Calculated properties

* AgCuPO4 [P21/c], neutral Cu vacancy, 28-atom cell: PBE0 (remark: doubtful: the cells may be in different spin or electronic states, so their differences needn't come from the stated change) calculated largest E$_g$ near the Fermi energy 1.493 eV
* Al2GaB3N3P3 [P-62m]: PBE+D3(BJ) modulus of rigidity (Hill average) 47.18 GPa, E$_{Hill}$ 118.6 GPa, maximum zone-centre phonon frequency ω$_{max}$ of the modelled cell 997.1 cm⁻¹, energy of mixing ΔE$_{mix}$ (reference states: AlBNP and GaBNP, both in space group P-6m2) -0.623 meV/atom, polycrystalline Poisson's ratio ν (Hill average) 0.257
* Zn$_4$Sr$_3$Sb$_4$ [C2/m], neutral V$_{\mathrm{Sr}}$ (17-fold site), 33 atoms per supercell, pure elements as reference: DFT (PBEsol) formation enthalpy 2.0 eV
* TlErSeTe [R3m]: r2SCAN meta-GGA electronic density of states near the Fermi level (within about 0.2 eV) 0.199 states/eV per atom, mean carrier speed at the Fermi energy 0.975 10⁵ m/s, near-E$_F$ spin polarization -67.14 %, maximum spin magnetic moment on a single atom 2.922 μ_B
* AlSc$_3$N$_4$ (11-20) [R-3m], slab thickness = 7.8 Å: PW91 E$_{vac}$ − E$_{CBM}$ 2.9 eV
* SnTl$_2$Cl$_6$ [I4/mmm]: DFT-LDA (remark: doubtful) m$_h$* (harmonic average over directions) 1.564 m_e
* TiHfN [Cmmm]: DFT (PBEsol) a 6.948 Å, b lattice parameter 7.490 Å, unit-cell edge length c 3.122 Å, ρ 9.827 g/cm^3, average nearest-neighbor distance 2.119 Å, shortest interatomic distance d$_{min}$ 2.084 Å
* diamond cubic Si [Fd-3m]: DFT (PBE) calculated bandgap 0.6 eV; vs observed: band gap 1.11 eV (cubic)
* AlGaInScN$_4$ [P2/m]: DFT (PBEsol) mean atomic volume 10 Å^3/atom
* Al$_3$In$_3$N$_4$P$_2$ [P3m1]: DFT (PBE) electronic density of states near the Fermi level (within about 0.4 eV) 0.088 states/eV per atom
* GaScMgO$_4$ (11-20) [R3m], slab thickness = 6.7 Å: DFT (PBE) ionization energy 5.9 eV
* Ga$_5$P$_2$As$_3$ (11-20) [R3m], slab thickness = 4.0 Å: PBE+D3 E$_{vac}$ − E$_{CBM}$ 3.5 eV
* LiBaGaP2 [I-4m2]: MACE-MPA-0 (machine-learned potential) softest optical mode frequency at q = 0 (negative if unstable) 51.11 cm⁻¹
* NiPtGeSi (010) [P2$_1$/m], slab thickness = 7.1 Å: r²SCAN+rVV10 surface energy per unit area 1.8 J/m²
* GeSi3 [P2/m]: PET-OMAD-S (machine-learned potential) enthalpy of formation 0.0 eV/atom
* WNbTaC$_3$ (110) [I4mm], slab thickness = 6.6 Å: DFT (PBE) workfunction 3.8 eV
* SnTiHf$_2$S$_8$ [Pm]: HSE03 calculated E$_g$ (direct) 1.239 eV
* Zn$_3$SSe$_2$ [P3m1], As$_{\mathrm{S}}$, substitution level 1/4: DFT (PBE) (remark: doubtful) net spin magnetic moment per cell 0.242 μ_B, maximum spin magnetic moment on a single atom 0.036 μ_B
* GeSc$_2$Te$_4$, In$_{\mathrm{Ge}}$ in a sheet, substitution level 1/4: DFT (PBEsol) (remark: doubtful: the moment doesn't fit the electron count, so bands are partly filled on this k-mesh) net spin magnetic moment per cell 0.525 μ_B, maximum spin magnetic moment on a single atom 0.085 μ_B
* argutite (GeO$_2$), N$_{\mathrm{O}}$, substitution level 1/16: DFT (PBEsol) ΔE$_{sub}$ 4.3 eV
* A-type Eu$_2$O$_3$ (0001), slab thickness = 11.9 Å: DFT (PBE) magnetization M 2.4 μB/atom
* AlBP$_2$, 2D slab: PBE+D4 E$_{vac}$ − E$_{CBM}$ 3.7 eV
* Si$_3$GeN$_4$O$_2$ [P1]: SevenNet-l3i5 (machine-learned potential) energy of mixing ΔE$_{mix}$ (reference states: Si$_2$N$_2$O and Ge$_2$N$_2$O, both in space group Cmc21) 7.206 meV/atom
* NiCoHfSi$_2$ (100) [I-4m2], slab thickness = 7.4 Å: DFT (PBE) electronic density of states near the Fermi level (within about 0.2 eV) 0.805 states/eV per atom
* SnSi4C5 [P3m1], Ga substituting for Si (site 3 of 4), 1 in 12: DFT (PBE) (remark: doubtful: it includes the strain energy of another functional's geometry) ΔE$_{sub}$ 2.0 eV
* TiGeSi (001) [C2/c], slab thickness = 10.9 Å: DFT (PBE) electronic density of states near the Fermi level (within about 0.2 eV) 0.659 states/eV per atom
* FeSb2 [Pnnm], (001) surface, 7.8 Å film: DFT (PBEsol) (remark: doubtful) surface energy per unit area 1.3 J/m²
* FeSi-type AlPt (001), slab thickness = 9.8 Å: DFT (PBEsol) electronic density of states near the Fermi level (within about 0.2 eV) 0.289 states/eV per atom
* Sb2Te3, Bi substituting for Te (6-fold site) in a sheet, under -0.5% of biaxial strain in its plane, 4.76% Bi: DFT-LDA thickness between the outermost atoms 7.372 Å, mean dopant–neighbour distance over the 6 closest atoms 3.104 Å, change in the in-plane area per atom 0.000 %
* CdAl$_2$, (100)-oriented slab, approximately 9 Å thick, {110} in cubic notation, with indium replacing the outermost cadmium: DFT (PBE) (remark: doubtful) electronic density of states near the Fermi level (within about 0.2 eV) 0.439 states/eV per atom
* AlYSc$_2$Si$_4$O$_{14}$ [C2]: r2SCAN meta-GGA (remark: doubtful) m$_e$* 6.22 m_e
* In$_2$Ca$_2$O$_5$ [Ima2], Hg$_{\mathrm{In}}$ (4-fold site), substitution level 1/8: PET-OMat-S (machine-learned potential) ΔE$_{sub}$ 3.5 eV